Computed values

Calculations on cesium calcium chloride (Cs2CaCl4) (space group I4/mmm) with M06-2X yield a theoretical energy band gap of 8.23 eV. With N12, we obtain for Pt2InGa3 intermetallic (space group Pn-3m) a theoretical energy band gap of 0.00 eV. Calculations on W5TaMo3 (space group Imm2) with GGA-PBEsol yield a theoretical energy band gap of 0.00 eV. Calculations on scandium gallium indium nitride (ScGaIn2N4) (space group Pm) with evGW@r²SCAN yield a theoretical energy band gap of 2.30 eV. Calculations on the (001) surface of lithium barium tantalum nitride (Li3Ba2TaN4) (space group C2/c) (9.6 Å thick layer) with HSE yield a theoretical energy band gap of 1.91 eV. With BEEF-vdW, we obtain for the (010) surface of BaLaCuS3 (space group P21/m) (6.1 Å film) (remark: doubtful: the result may have an error that comes from the set-up or the analysis) a theoretical energy band gap of 1.09 eV. Calculations on Li4Bi4Se3S (space group Cm) with HSE yield a theoretical energy band gap of 0.00 eV. Calculations on Ta4Ni3PtSi4 (space group P-43m) with SCAN yield a theoretical energy band gap of 0.00 eV.